First-principles data

[r2SCAN] YZnGa [No. 194]: cell volume per atom = 20.1 Å³ per atom